Compound; Space group; Case; Theory; Result; lab value
La2RuAlO6; P4/mmm; -; SevenNet-0 (machine-learned potential); min. optical phonon freq. at Γ (imag. as negative) -83.66 cm-1; -
rutile WO2; P42/mnm; -; DFT-PBEsol; min. optical phonon freq. at Γ (imag. as negative) 136.2 cm-1; -
Hf1 S2 Se2 Sn1; No. 10; -; PBE+D3(BJ); min. optical phonon freq. at Γ (imag. as negative) 40.50 cm-1; -
LiBeSb; P63/mmc; -; DFT-PBE; "min. optical phonon freq. at Γ (imag. as negative) -83.50 cm-1; relative permittivity εr (electronic contribution, averaged over directions) 14.73; mean long-wavelength refractive index 3.838"; -
SrTiO3 (strontium titanium trioxide); No. 160; same cell size and shape as BaTiO3; DFT-PBEsol; "min. optical phonon freq. at Γ (imag. as negative) 97.05 cm-1; relative permittivity εr (electronic contribution, averaged over directions) 5.642; mean long-wavelength refractive index 2.375; extraordinary minus ordinary refractive index -0.111"; "unstrained SrTiO3 (Pm-3m): electronic permittivity = 6.1 (from refractive index squared), refractive index = 2.49 (average index, visible); unstrained SrTiO3 (phase not stated): size of the birefringence = 0.001 (single crystal, 99% 18O-substituted, ferroelectric, approximate low-temperature maximum, zero field, rotating analyzer)"
ordered Sc0.875Al0.125N; No. 12; -; PET-OMat-S (machine-learned potential); min. optical phonon freq. at Γ (imag. as negative) 140.9 cm-1; -
Al1 Ga5 P6; No. 156; biaxially strained by +0.5% in the (0001) plane; DFT-PBE; min. optical phonon freq. at Γ (imag. as negative) 49.12 cm-1; -
Ni1 W2; No. 225; -; EAM (force field); min. optical phonon freq. at Γ (imag. as negative) 150.5 cm-1; -
Ge1 Si5 W3; No. 44; -; PET-MAD-S 1.6 (machine-learned potential); min. optical phonon freq. at Γ (imag. as negative) 132.3 cm-1; -
ordered Si0.5Ge0.5; No. 156; -; PET-OMAD-S (machine-learned potential); min. optical phonon freq. at Γ (imag. as negative) 59.75 cm-1; -
CsO (caesium peroxide); No. 71; +3% axial strain along [001] at fixed cross-section; DFT-PBEsol; "min. optical phonon freq. at Γ (imag. as negative) 68.61 cm-1; relative permittivity εr (electronic contribution, averaged over directions) 3.237; mean long-wavelength refractive index 1.799"; -
CsCl-type MgPd; No. 221; under uniaxial strain of +1% in the [001] direction; EAM (force field); min. optical phonon freq. at Γ (imag. as negative) 277.1 cm-1; -